Q: What does r²SCAN + T-matrix and Boltzmann transport give for a palladium substitutional on aluminum (PdAl) in wurtzite aluminum nitride (neutral defect with 3 unpaired electrons, concentration 1 × 10²⁰ cm⁻³) (remark: this method missed its lab check; leaves out scattering by the defect's spin or reorientation)?
A: The mean inverse phonon lifetime at 2 THz from the defect mass difference alone is 1.3 ns⁻¹, the mean inverse phonon lifetime at 3 THz from the defect mass difference alone is 11 ns⁻¹, the mean inverse phonon lifetime at 4 THz from the defect mass difference alone is 83 ns⁻¹, the mean inverse phonon lifetime at 6 THz from the defect mass difference alone is 170 ns⁻¹, the mean inverse phonon lifetime at 8 THz from the defect mass difference alone is 59 ns⁻¹ and the mean inverse phonon lifetime at 12 THz from the defect mass difference alone is 67 ns⁻¹.

Q: What does transition-state theory on RPBE with PBEsol's prefactor give for an isolated Cu adatom at the A-type step (square microfacet) of Pt(111) (remark: the same calculation in r2SCAN+rVV10 missed its lab check on barriers)?
A: The periphery-diffusion hopping rate per path along the foot of the step at 25 °C is 5600 s⁻¹, the periphery-diffusion hopping rate per path along the foot of the step at 100 °C is 370000 s⁻¹, the periphery-diffusion hopping rate per path along the foot of the step at 250 °C is 4.4e+07 s⁻¹ and the periphery-diffusion hopping rate per path along the foot of the step at 400 °C is 6.2e+08 s⁻¹.

Q: What does HSE06 give for substitutional germanium neighboring substitutional zinc (GeSi–ZnSi) in diamond cubic silicon (Fd-3m) (charge +1, spin 3/2, about C3v symmetry, nucleus: Si with 3 Si at 2.34 Å and 1 Zn at 2.44 Å, 2.44 Å from the atom with the most spin, mean of 3 alike) (remark: the ground state is unsure; probably depends on the cell's size; sensitive to the k-mesh)?
A: The Voronoi atomic spin population ρ is 0.242 electrons, the N<sub>s</sub>↑ − N<sub>s</sub>↓ in the atom's PAW sphere is 0.007 electrons, the atomic p spin population ρ<sub>p</sub> (PAW sphere) is 0.100 electrons and the d-orbital spin population in the atom's PAW sphere is 0.005 electrons.

Q: What does HSE06 on r²SCAN geometries give for a Ga atom (bonded to 4 O; 3.93 Å from the defect) at an O vacancy holding one H (charge +1; as H on metal; the missing O was bonded to 1 In, 1 Ga and 2 Zn; nearest metals Ga at 1.9 Å, In at 2.3 Å, Zn at 2.6 Å, Zn at 3.1 Å and In at 3.6 Å) in glassy InGaZnO<sub>4</sub> (remark: such values missed their lab check; a learned potential made the glass; includes a lasting rearrangement of the glass)?
A: The ⁷¹Ga NMR quadrupolar coupling parameter C_Q is 14.9 MHz.

Task: estimate the r²SCAN+rVV10//rev-vdW-DF2 result for CHCH<sub>2</sub>CHC* on Rh(211) (remark: the same calculation in rev-vdW-DF2 missed its lab check; the slab's lower magnetic state isn't used).
Answer: formation energy (reference species: CH<sub>4</sub>(g), H<sub>2</sub>(g)) 3.65 eV

Q: What does r²SCAN + T-matrix and Boltzmann transport give for Sn on In's site in wurtzite InN (P63mc) (charge +1, no free-carrier scattering, 1e20 defects/cm³, averaged over directions) (remark: this method missed its lab check on dopants that give free carriers)?
A: The κ<sub>L</sub> (300 K, defect mass perturbation only) is 117 W m⁻¹ K⁻¹.

Task: estimate the r²SCAN+rVV10 result for an F atom (bonded to Si of the surface) of reacted XeF2 (split into Xe (with no bond to the surface), F (on Si) and CH3F (with CH3 from the slab, with no bond to the surface)) on (101) surface of α-cristobalite SiO<sub>2</sub> bearing 2.4 trimethylsiloxy and 2.4 OH groups per square nanometer (θ = 0.61 nm⁻²) (remark: one of several forms of this termination; other products may be lower).
Answer: distance from adsorbate F to the bonded surface Si atom 1.60 Å and height above the topmost non-hydrogen atom of the adsorbate-free surface -0.2 Å

Task: estimate the scalar-relativistic r²SCAN result for a pair of neutral Ru and In atoms in vacuum (positive sign corresponds to δ+ on In, lowest electronic state obtained).
Answer: dipole moment function μ(R) at R = 0.8 Å -1.54 D, dipole moment function μ(R) at R = 0.9 Å -2.15 D, dipole moment function μ(R) at R = 1 Å -2.57 D, dipole moment function μ(R) at R = 1.1 Å -1.86 D, dipole moment function μ(R) at R = 1.2 Å -1.24 D and dipole moment function μ(R) at R = 1.3 Å -0.98 D